First-principles data

Task: estimate the PBEsol result for CaSr2BaSe4 (P2/m, monoclinic) (uniaxial strain ∥ [100]: -3%, transverse dimensions constant).
Answer: uniaxial stress σ (positive in tension) -2.595 GPa